{"formula": "ScTa₂Al₄ intermetallic", "sg": "I4/mmm, tetragonal", "xc": "DFT-HSE06", "wavenumber of the lowest-lying optical phonon at the Brillouin zone centre (negative if imaginary) [cm-1]": 135.4}